First-principles data

Compound  Space group  Functional  ΔHf [eV per atom]
BeSiN2  P-6m2  PET-MAD-S 1.6 (machine-learned potential)  -0.3